compound  space group  functional  remark  energy of mixing from RbAlBr6 and RbAlCl6 in the P1 structure [meV/atom]
RbAlBr5Cl  P1  r2SCAN+D3(BJ)-ATM  doubtful: it includes the strain energy of another functional's geometry  -23.52